Relaxed structures from a DFT study of these cases:
- C on O's site with added F near the interface of amorphous HfO2 on amorphous InGaZnO4
- C on O's site near the interface of amorphous HfO2 on amorphous InGaZnO4

They can include metastable forms and reference structures, such as a clean host or a free molecule. Learned potentials proposed many of the starting structures, and made any amorphous part.

A periodic cell (CGa20Hf40In20O159Zn20, charge +3, net moment 1 μB), relaxed in r2SCAN:
260
Lattice="11 0 0 0 11 0 0 0 26.3517" pbc="T T T"
O 7.902 1.037 0.055
O 6.057 8.399 0.09
In 1.724 9.323 0.245
O 5.216 0.096 0.439
O 4.396 5.686 0.431
Ga 0.835 4.376 0.701
O 3.432 8.26 0.674
O 10.293 5.565 0.777
In 9.535 2.153 0.916
Zn 5.242 2.03 1.009
O 0.209 7.928 1.17
O 7.618 9.774 1.535
Zn 6.976 7.517 1.586
O 7.153 5.438 1.737
In 4.859 9.593 1.794
In 1.867 1.065 1.867
O 1.801 5.439 1.95
In 9.691 9.547 1.9
O 0.758 10.276 1.869
O 0.759 2.88 1.972
Zn 7.284 0.6 2.073
O 3.644 2.193 2.153
Ga 8.998 5.519 2.163
In 3.653 6.586 2.166
O 6.64 2.417 2.361
O 8.744 7.442 2.37
O 9.288 0.825 2.631
O 9.21 3.676 2.624
Ga 0.69 6.838 2.59
O 3.229 10.527 2.725
Zn 2.873 3.804 2.801
O 5.332 7.776 2.757
Zn 6.186 4.188 2.954
O 2.061 7.828 3.276
O 4.467 4.859 3.431
O 5.819 10.897 3.391
O 10.429 5.944 3.636
Ga 1.739 9.682 3.561
Zn 4.23 1.024 3.68
In 0.056 3.85 3.775
Zn 8.174 2.468 3.879
O 10.333 9.258 3.956
O 1.253 0.652 4.07
O 1.94 4.043 4.508
In 10.225 0.353 4.568
In 9.111 7.586 4.577
In 5.824 7.334 4.708
O 7.483 6.064 4.818
Ga 6.827 10.445 4.821
O 6.755 3.31 5.004
O 7.326 8.738 4.956
O 3.901 6.714 5.145
O 8.181 0.709 5.189
O 10.135 2.625 5.154
O 2.48 9.633 5.318
O 3.771 1.917 5.37
In 3.654 4.636 5.47
Zn 5.514 2.133 6.049
Ga 3.071 8.069 6.024
In 2.103 0.648 6.056
Ga 7.181 4.749 6.064
O 5.956 0.106 6.328
O 0.094 10.659 6.423
O 9.839 7.519 6.557
O 4.798 8.514 6.755
Zn 0.336 8.77 6.81
Ga 10.583 3.09 6.889
O 5.541 5.109 6.901
Ga 7.817 0.939 7.054
O 1.774 7.516 7.145
O 0.051 4.801 7.351
O 8.397 4.774 7.422
O 1.013 1.953 7.487
O 3.09 4.474 7.486
Ga 4.879 10.179 7.519
O 9.249 2.086 7.738
O 6.558 2.189 7.717
Ga 9.695 6.087 7.674
Zn 5.624 7.036 7.661
O 3.2 10.924 7.833
Zn 1.669 5.769 7.89
O 8.571 10.479 7.872
In 10.492 0.317 8.329
Zn 2.334 2.921 8.454
Ga 4.741 4.572 8.638
O 7.289 7.215 8.601
O 0.789 9.611 8.885
In 7.902 3.35 9.001
In 7.721 9.136 9.141
O 5.898 10.332 9.054
O 4.152 2.874 9.233
O 4.58 6.393 9.204
Zn 5.503 1.349 9.294
O 10.281 6.723 9.39
Ga 2.524 10.305 9.487
O 2.101 5.854 9.822
O 6.296 4.472 9.879
O 3.648 8.907 9.956
Ga 10.993 8.39 10.07
O 10.008 0.872 10.235
O 9.523 3.924 10.165
O 1.573 3.048 10.348
O 7.07 1.84 10.407
Ga 3.203 7.194 10.417
O 4.04 0.428 10.479
In 6.386 6.525 10.472
O 9.347 9.109 10.57
Zn 10.775 2.504 10.759
Ga 9.741 5.597 10.82
O 1.512 0.132 10.949
Ga 5.019 9.819 10.927
O 6.597 8.698 10.997
Ga 1.63 4.735 11.149
O 1.366 8.011 11.236
In 3.55 2.363 11.29
In 8.434 0.688 11.504
O 8.229 6.296 11.578
Zn 6.326 3.042 11.816
O 4.501 6.867 11.835
O 0.133 5.316 12.044
C 1.832 0.159 12.165
O 3.025 4.251 12.261
In 8.421 8.387 12.356
O 2.128 1.31 12.732
O 4.781 9.814 12.783
Ga 4.315 5.374 12.868
O 1.889 10.152 12.928
O 7.499 1.978 13.04
O 5.928 4.465 13.06
Ga 1.133 8.315 13.07
In 9.758 2.76 13.224
O 8.212 10.444 13.154
O 10.325 8.414 13.399
Zn 5.579 8.265 13.521
Zn 7.574 5.626 13.56
O 1.894 6.663 13.644
O 7.223 7.502 13.778
O 9.332 4.693 13.917
O 0.792 3.399 14.213
Hf 0.405 5.331 14.212
Zn 3.618 9.954 14.309
Zn 9.86 9.973 14.38
Hf 7.314 0.867 14.724
O 4.233 5.657 14.703
Hf 1.891 1.746 14.878
O 1.831 8.758 14.937
O 0.327 0.009 15.259
O 4.598 8.39 15.327
O 5.849 2.203 15.371
O 8.859 2.424 15.445
Hf 2.955 7.11 15.446
Hf 5.338 4.145 15.496
O 7.116 5.018 15.512
O 3.093 0.244 15.6
O 5.894 10.729 15.689
O 8.688 10.816 15.732
O 3.322 2.874 15.786
O 10.248 5.999 15.796
O 1.732 5.481 15.962
Hf 8.96 4.442 16.103
O 0.848 2.029 16.514
Hf 10.006 1.131 16.608
Hf 4.642 1.139 16.714
Hf 1.068 9.611 16.756
O 7.488 7.755 16.942
Hf 5.951 9.057 16.95
O 10.646 8.174 17.165
O 2.26 7.808 17.264
O 10.815 4.184 17.438
O 5.3 4.401 17.433
Hf 0.502 6.315 17.448
Hf 1.883 3.4 17.637
O 10.356 10.57 17.844
O 8.21 4.699 17.898
O 5.033 7.544 17.971
O 6.006 1.573 18.107
Hf 6.682 6.108 18.199
Hf 8.895 8.659 18.222
O 4.761 10.217 18.225
O 2.111 10.382 18.222
O 9.338 1.922 18.329
O 3.475 2.175 18.253
O 7.395 10.015 18.359
O 2.017 5.201 18.627
Hf 3.421 8.586 19.029
O 1.059 2.352 19.105
Hf 5.251 3.26 19.26
Hf 9.946 3.727 19.291
O 10.527 6.054 19.265
O 8.06 7.151 19.322
Hf 9.802 0.412 19.726
O 1.571 7.856 19.747
Hf 6.298 0.297 19.769
Hf 2.559 0.875 19.753
O 5.779 5.328 19.772
O 9.902 9.12 19.95
O 6.826 2.532 20.286
O 4.565 1.307 20.386
O 8.603 4.667 20.425
Hf 1.348 5.859 20.445
O 0.588 0.177 20.635
O 4.191 7.637 20.639
O 3.029 9.984 20.564
O 8.115 0.099 20.752
O 9.741 2.189 20.799
O 4.095 3.844 20.8
O 0.32 4.19 20.875
Hf 9.216 6.521 20.964
Hf 0.695 9.141 21.13
O 5.989 9.92 21.405
O 2.309 1.982 21.489
Hf 4.643 5.752 21.609
Hf 7.599 3.592 21.839
O 0.086 7.053 21.755
Hf 0.426 2.337 21.917
O 7.99 7.793 21.904
O 2.524 5.972 22.026
O 6.49 5.232 22.278
Hf 4.171 9.234 22.256
Hf 4.152 2.361 22.367
Hf 7.907 9.754 22.372
O 2.069 8.715 22.591
O 10.089 9.582 22.554
O 4.051 0.229 22.84
O 8.89 5.469 22.808
O 6.184 2.471 22.924
O 5.072 7.393 23.073
O 4.142 4.316 23.217
O 8.755 2.859 23.343
O 0.577 0.852 23.457
Hf 1.528 6.994 23.507
O 0.448 3.442 23.573
Hf 7.226 6.721 23.574
O 8.509 0.093 23.98
O 7.219 8.781 24.076
O 3.291 2.14 24.328
Hf 9.679 4.422 24.432
Hf 10.383 10.451 24.398
O 3.957 9.261 24.5
O 6.128 0.321 24.555
Hf 7.305 2.012 24.622
O 0.074 6.041 24.575
O 2.934 6.35 24.73
Hf 4.133 0.239 24.871
O 5.889 5.85 24.892
O 0.614 8.633 24.895
Hf 1.206 2.058 25.017
Hf 3.978 4.335 25.185
O 8.509 6.382 25.184
Hf 4.577 7.423 25.317
O 5.562 3.078 25.748
O 8.203 3.642 25.669
Hf 7.263 10.03 25.778
O 10.811 0.779 25.944
O 10.727 3.298 25.933
Hf 10.156 7.295 25.87
O 9.292 9.249 25.906
O 2.232 3.711 26.016
O 2.383 0.379 26.099
Zn 6.755 4.803 26.306

A periodic cell (CGa20Hf40In20O159Zn20, charge +4), relaxed in r2SCAN:
260
Lattice="11 0 0 0 11 0 0 0 26.3517" pbc="T T T"
O 7.901 1.042 0.058
O 6.059 8.418 0.081
In 1.721 9.344 0.243
O 5.212 0.116 0.447
O 4.399 5.697 0.422
Ga 0.849 4.385 0.703
O 3.434 8.284 0.662
O 10.309 5.581 0.771
In 9.521 2.173 0.908
Zn 5.239 2.046 1.007
O 0.214 7.945 1.167
O 7.619 9.788 1.536
Zn 6.976 7.521 1.558
O 7.154 5.45 1.722
In 4.86 9.614 1.796
In 1.876 1.083 1.874
In 9.691 9.556 1.89
O 0.758 10.294 1.876
O 0.781 2.901 1.985
O 1.807 5.451 1.962
Zn 7.272 0.604 2.093
Ga 9.001 5.53 2.149
In 3.639 6.615 2.129
O 3.655 2.216 2.181
O 6.629 2.43 2.37
O 8.739 7.452 2.361
O 9.217 3.694 2.608
Ga 0.691 6.855 2.588
O 9.263 0.867 2.652
O 5.326 7.786 2.731
O 3.232 10.543 2.743
Zn 2.889 3.83 2.825
Zn 6.177 4.207 2.935
O 2.062 7.846 3.278
O 5.825 10.897 3.436
O 4.48 4.922 3.462
O 10.432 5.961 3.632
Ga 1.736 9.696 3.561
Zn 4.241 1.035 3.694
In 0.064 3.872 3.767
Zn 8.176 2.488 3.863
O 10.305 9.275 3.956
O 1.231 0.664 4.072
O 1.952 4.058 4.537
In 10.202 0.367 4.563
In 9.09 7.596 4.556
In 5.824 7.296 4.653
O 7.488 6.046 4.767
Ga 6.798 10.436 4.89
O 6.761 3.301 5.017
O 7.286 8.719 5.01
O 10.115 2.665 5.145
O 8.17 0.69 5.238
O 3.913 6.781 5.222
O 2.437 9.654 5.344
O 3.768 1.884 5.405
In 3.651 4.704 5.487
In 2.077 0.672 6.044
Ga 7.181 4.761 6.043
Zn 5.508 2.156 6.06
Ga 3.087 8.138 6.094
O 5.948 0.131 6.413
O 0.06 10.673 6.435
O 9.843 7.523 6.527
Zn 0.303 8.774 6.78
Ga 10.589 3.144 6.867
O 5.543 5.144 6.884
O 4.754 8.604 6.878
Ga 7.802 0.989 7.077
O 1.802 7.6 7.252
O 1.009 1.989 7.433
O 0.088 4.846 7.36
O 8.41 4.835 7.39
O 3.108 4.498 7.521
Zn 5.611 7.07 7.641
Ga 4.825 10.271 7.613
O 9.267 2.13 7.736
O 6.567 2.267 7.728
Ga 9.724 6.117 7.668
Zn 1.694 5.82 7.94
O 3.105 10.927 7.938
O 8.499 10.569 8.016
In 10.467 0.38 8.307
Zn 2.332 2.927 8.4
Ga 4.741 4.569 8.635
O 7.239 7.314 8.639
O 0.596 9.537 8.878
In 7.938 3.43 8.973
O 4.573 6.42 9.194
In 7.599 9.226 9.243
O 5.755 10.499 9.198
O 4.137 2.809 9.258
Ga 2.31 9.985 9.333
Zn 5.707 1.491 9.414
O 10.223 6.775 9.411
O 6.277 4.475 9.797
O 2.118 5.902 9.875
O 9.594 4.006 10.049
O 3.679 8.994 10.019
Ga 10.859 8.4 10.158
O 10.341 0.79 10.297
O 1.507 3.078 10.281
O 7.44 1.85 10.379
Ga 3.271 7.223 10.43
In 6.38 6.517 10.455
Zn 10.688 2.582 10.745
O 9.246 9.181 10.686
O 2.151 0.243 10.818
Ga 9.737 5.619 10.828
O 6.519 8.775 11.084
Ga 5.025 10.021 11.065
In 3.304 2.208 11.157
Ga 1.641 4.733 11.152
O 1.353 8.093 11.21
O 4.976 1 11.326
In 8.69 0.528 11.505
O 8.199 6.277 11.564
O 4.524 6.735 11.835
Zn 6.411 2.704 11.854
C 1.67 0.182 12.038
O 0.13 5.299 12.026
O 3.066 4.072 12.165
In 8.343 8.321 12.467
O 0.858 10.361 12.464
O 4.377 9.564 12.743
O 2.13 1.159 12.795
Ga 4.356 5.18 12.806
O 5.912 4.21 12.948
Ga 1.077 8.32 13.044
O 7.608 1.821 13.074
In 9.745 2.729 13.228
O 8.278 10.363 13.203
Zn 5.381 8.063 13.372
Zn 7.491 5.491 13.517
O 10.274 8.227 13.477
O 1.851 6.623 13.571
O 7.046 7.356 13.727
O 9.3 4.665 13.887
O 0.778 3.392 14.188
Hf 0.351 5.334 14.196
Zn 9.888 9.894 14.4
Zn 3.743 9.951 14.464
O 4.22 5.569 14.616
O 1.911 8.838 14.721
Hf 7.322 0.816 14.77
Hf 1.863 1.746 14.887
Hf 2.934 7.077 15.318
O 4.615 8.279 15.325
O 0.297 10.985 15.27
O 5.835 2.131 15.415
O 8.867 2.39 15.445
O 7.07 4.896 15.442
Hf 5.27 4.061 15.537
O 5.836 10.644 15.596
O 3.019 0.213 15.664
O 3.291 2.873 15.777
O 10.204 5.971 15.797
O 8.671 10.759 15.79
O 1.702 5.504 15.905
Hf 8.918 4.416 16.087
O 0.828 2.014 16.516
Hf 9.992 1.101 16.623
Hf 1.109 9.631 16.726
Hf 4.636 1.033 16.782
O 7.519 7.73 16.922
Hf 5.963 8.994 16.9
O 2.272 7.844 17.134
O 10.665 8.19 17.114
O 10.825 4.177 17.437
O 5.275 4.391 17.449
Hf 0.496 6.319 17.414
Hf 1.872 3.381 17.646
O 8.182 4.695 17.874
O 10.373 10.558 17.866
O 5.065 7.544 17.997
O 6.022 1.55 18.113
O 4.719 10.218 18.084
Hf 6.694 6.113 18.234
Hf 8.907 8.677 18.2
O 2.088 10.377 18.237
O 9.343 1.915 18.341
O 3.476 2.148 18.25
O 7.368 9.99 18.364
O 2.027 5.206 18.585
Hf 3.43 8.583 19.005
O 1.056 2.338 19.111
O 10.54 6.06 19.244
Hf 5.26 3.245 19.265
Hf 9.965 3.722 19.29
O 8.077 7.162 19.315
Hf 9.845 0.417 19.738
O 1.588 7.854 19.694
Hf 6.354 0.317 19.796
Hf 2.576 0.866 19.767
O 5.797 5.311 19.788
O 9.91 9.109 19.943
O 6.85 2.519 20.286
O 4.59 1.307 20.382
O 8.612 4.668 20.405
Hf 1.369 5.863 20.414
O 3.1 9.982 20.528
O 0.623 0.16 20.648
O 4.199 7.63 20.623
O 8.156 0.103 20.759
O 9.767 2.194 20.81
O 4.101 3.838 20.794
O 0.34 4.199 20.858
Hf 9.232 6.522 20.949
Hf 0.69 9.121 21.114
O 6.019 9.928 21.401
O 2.325 1.983 21.488
Hf 4.653 5.751 21.608
O 0.106 7.055 21.729
Hf 7.619 3.6 21.84
Hf 0.448 2.356 21.927
O 8.01 7.789 21.901
O 2.531 5.97 22.008
Hf 4.192 9.234 22.24
O 6.502 5.23 22.282
Hf 4.168 2.363 22.368
Hf 7.93 9.748 22.375
O 10.106 9.582 22.549
O 2.087 8.716 22.558
O 4.064 0.232 22.832
O 8.908 5.462 22.793
O 6.2 2.474 22.919
O 5.086 7.398 23.06
O 4.153 4.32 23.212
O 8.767 2.866 23.35
O 0.587 0.867 23.46
Hf 1.546 6.998 23.491
O 0.466 3.46 23.577
Hf 7.244 6.72 23.567
O 8.519 0.094 23.981
O 7.235 8.781 24.074
O 3.302 2.143 24.326
Hf 9.695 4.431 24.432
Hf 10.396 10.462 24.395
O 3.963 9.266 24.485
O 6.134 0.326 24.559
Hf 7.313 2.018 24.622
O 0.088 6.054 24.561
O 2.949 6.357 24.717
Hf 4.14 0.241 24.865
O 5.902 5.864 24.888
O 0.628 8.647 24.887
Hf 1.218 2.066 25.025
Hf 3.986 4.345 25.18
O 8.529 6.378 25.174
Hf 4.589 7.437 25.302
O 5.573 3.09 25.745
O 8.222 3.64 25.679
Hf 7.275 10.039 25.776
O 10.816 0.786 25.947
O 10.742 3.306 25.937
Hf 10.172 7.305 25.859
O 9.302 9.257 25.908
O 2.246 3.719 26.021
O 2.391 0.395 26.105
Zn 6.768 4.805 26.292

A periodic cell (CGa20Hf40In20O159Zn20, charge +6), relaxed in r2SCAN:
260
Lattice="11 0 0 0 11 0 0 0 26.3517" pbc="T T T"
O 7.85 1.011 0.06
O 6.018 8.406 0.085
In 1.667 9.325 0.247
O 4.36 5.686 0.435
O 5.133 0.109 0.474
Ga 0.826 4.352 0.717
O 3.391 8.276 0.663
O 10.293 5.573 0.806
In 9.467 2.159 0.906
Zn 5.175 2.035 1.02
O 0.171 7.94 1.168
O 7.593 9.767 1.538
Zn 6.949 7.543 1.578
O 7.123 5.459 1.729
In 4.779 9.61 1.82
In 1.85 1.054 1.921
In 9.659 9.55 1.895
O 0.715 10.287 1.885
O 0.762 2.88 2.011
O 1.779 5.413 1.979
Zn 7.21 0.588 2.078
In 3.596 6.608 2.139
O 3.62 2.185 2.235
Ga 8.967 5.525 2.171
O 6.582 2.437 2.372
O 8.711 7.455 2.395
O 9.181 3.684 2.624
Ga 0.647 6.819 2.57
O 9.199 0.869 2.67
O 5.287 7.787 2.743
Zn 2.841 3.803 2.866
Zn 6.103 4.222 2.893
O 3.17 10.488 2.856
O 2.016 7.809 3.272
O 4.425 4.922 3.483
O 5.798 10.901 3.455
O 10.397 5.948 3.65
Ga 1.608 9.64 3.593
Zn 4.189 1.001 3.747
Zn 8.089 2.503 3.833
In 0.03 3.863 3.772
O 10.336 9.29 3.972
O 1.188 0.668 4.104
In 10.157 0.406 4.57
O 1.91 4.036 4.597
In 9.084 7.61 4.563
In 5.805 7.355 4.667
O 7.458 6.09 4.809
Ga 6.786 10.472 4.908
O 7.292 8.758 5.036
O 6.731 3.314 5.052
O 10.107 2.704 5.206
O 8.15 0.733 5.282
O 3.897 6.804 5.268
O 3.722 1.819 5.474
In 3.603 4.745 5.505
O 2.154 9.54 5.45
In 1.999 0.661 6.077
Zn 5.473 2.178 6.069
Ga 7.161 4.785 6.054
Ga 3.046 8.121 6.175
O 5.946 0.166 6.442
O 9.905 7.548 6.511
O 10.961 10.767 6.475
Zn 0.356 8.845 6.701
Ga 10.606 3.179 6.895
O 5.541 5.158 6.936
O 4.734 8.651 6.855
Ga 7.775 1.038 7.108
O 8.391 4.899 7.423
O 1.818 7.642 7.433
O 0.986 2.014 7.544
O 3.092 4.558 7.555
O 0.058 4.838 7.584
Zn 5.585 7.105 7.625
Ga 4.775 10.316 7.605
Ga 9.72 6.177 7.67
O 9.277 2.216 7.845
O 6.543 2.308 7.759
O 3.041 10.915 7.948
Zn 1.686 5.853 8.082
O 8.467 10.69 8.153
In 10.441 0.427 8.383
Zn 2.37 2.962 8.389
O 7.208 7.357 8.646
Ga 4.74 4.602 8.654
O 0.51 9.622 8.886
In 7.891 3.491 8.961
O 4.576 6.445 9.194
In 7.514 9.271 9.238
O 5.713 10.518 9.182
O 4.142 2.851 9.279
O 10.143 6.832 9.442
Ga 2.251 9.956 9.351
Zn 5.68 1.495 9.462
O 6.266 4.494 9.896
O 2.139 5.928 10.027
O 3.663 9 9.989
Ga 10.788 8.466 10.149
Zn 10.727 2.793 10.239
O 1.539 3.231 10.316
O 10.333 0.99 10.435
O 7.381 1.882 10.411
O 9.308 4 10.443
Ga 3.312 7.247 10.438
In 6.361 6.569 10.466
O 9.198 9.314 10.719
O 2.077 0.26 10.815
Ga 9.655 5.731 10.883
In 3.309 2.235 11.149
O 6.482 8.855 11.119
Ga 4.942 10.044 11.062
O 1.293 8.266 11.173
O 4.896 0.942 11.31
In 8.618 0.486 11.436
Ga 1.646 4.81 11.353
O 8.139 6.443 11.605
Zn 6.726 3.071 11.793
O 4.564 6.75 11.838
C 1.557 0.303 12.011
O 0.067 5.46 12.031
O 3.077 4.04 12.343
In 8.29 8.407 12.479
O 0.777 10.486 12.524
O 1.934 1.375 12.675
O 4.205 9.525 12.692
Ga 4.393 5.221 12.848
O 8.066 1.974 12.969
O 6.021 4.355 12.991
Ga 1.119 8.52 13.011
O 8.238 10.431 13.255
Zn 5.318 8.146 13.377
In 9.688 3.069 13.461
O 1.883 6.794 13.486
O 10.322 8.1 13.56
Zn 7.358 5.743 13.769
O 0.594 3.676 13.927
O 9.174 4.983 13.933
O 7.022 7.611 13.875
Hf 0.148 5.825 14.182
Zn 3.679 10.116 14.397
Zn 9.766 9.795 14.539
O 4.305 5.719 14.625
Hf 2.071 2.289 14.665
O 1.937 8.975 14.734
Hf 7.29 0.863 14.794
O 3.279 0.756 15.219
O 5.946 2.286 15.196
Hf 2.943 7.171 15.275
O 4.577 8.44 15.332
O 0.172 10.833 15.33
O 8.983 2.566 15.459
Hf 5.265 4.082 15.59
O 3.193 3.445 15.745
O 7.029 5.09 15.663
O 5.868 10.695 15.709
O 1.531 5.736 15.77
O 10.091 6.145 15.931
O 8.635 10.948 15.883
O 0.91 2.135 16.199
Hf 8.914 4.537 16.196
Hf 10.104 1.181 16.611
Hf 1.091 9.693 16.729
Hf 6.032 8.891 16.848
O 7.554 7.631 16.919
Hf 4.38 0.65 17.033
O 2.289 7.88 17.131
O 10.658 8.282 17.194
O 10.803 4.185 17.406
O 5.312 4.325 17.515
Hf 0.522 6.428 17.472
Hf 1.816 3.412 17.61
O 2.486 10.726 17.779
O 5.078 7.413 17.902
O 10.696 10.741 17.911
O 8.206 4.582 17.998
O 5.881 1.435 18.066
O 3.431 2.209 18.195
Hf 6.632 5.982 18.224
O 4.85 9.994 18.22
O 9.275 1.874 18.318
Hf 8.858 8.512 18.296
O 7.441 9.916 18.353
O 2.014 5.227 18.542
O 0.977 2.271 18.98
Hf 3.481 8.424 19.007
Hf 5.199 3.151 19.249
O 10.486 6.061 19.241
Hf 9.896 3.677 19.264
O 7.999 7.058 19.369
O 1.547 7.806 19.605
Hf 9.816 0.392 19.707
Hf 6.324 0.226 19.781
Hf 2.494 0.882 19.757
O 5.778 5.227 19.82
O 9.922 9.134 19.907
O 4.498 1.225 20.334
O 6.796 2.402 20.256
Hf 1.331 5.818 20.419
O 2.952 9.911 20.389
O 8.61 4.591 20.48
O 0.612 0.139 20.617
O 4.187 7.535 20.598
O 8.12 0.039 20.745
O 9.733 2.145 20.8
O 4.077 3.769 20.805
O 0.326 4.144 20.805
Hf 9.2 6.451 21
Hf 0.696 9.099 21.082
O 5.961 9.881 21.378
O 2.256 1.999 21.452
Hf 4.634 5.661 21.636
O 0.096 7.027 21.707
Hf 7.537 3.502 21.819
O 7.988 7.76 21.904
Hf 0.382 2.324 21.952
O 2.498 5.93 22.004
Hf 4.149 9.192 22.247
O 6.487 5.164 22.314
Hf 4.106 2.307 22.375
Hf 7.91 9.718 22.37
O 2.077 8.673 22.526
O 10.089 9.562 22.525
O 3.995 0.176 22.812
O 8.9 5.484 22.841
O 6.129 2.395 22.909
O 5.05 7.369 23.046
O 4.115 4.269 23.222
O 8.688 2.85 23.351
O 0.56 0.84 23.459
Hf 1.513 6.967 23.498
O 0.401 3.436 23.587
Hf 7.216 6.694 23.579
O 8.477 0.054 23.975
O 7.199 8.747 24.072
O 3.248 2.085 24.315
Hf 9.652 4.399 24.443
Hf 10.359 10.429 24.384
O 3.925 9.229 24.467
O 6.08 0.288 24.579
Hf 7.241 1.995 24.644
O 0.055 6.024 24.569
O 2.919 6.327 24.714
Hf 4.088 0.202 24.872
O 5.858 5.84 24.892
O 0.601 8.617 24.873
Hf 1.177 2.03 25.043
Hf 3.955 4.332 25.197
O 8.479 6.343 25.217
Hf 4.555 7.417 25.314
O 5.535 3.064 25.746
O 8.191 3.599 25.705
Hf 7.248 10.001 25.773
O 10.763 0.758 25.937
Hf 10.137 7.276 25.863
O 9.271 9.227 25.898
O 10.713 3.287 25.959
O 2.222 3.68 26.027
O 2.349 0.37 26.124
Zn 6.768 4.815 26.289
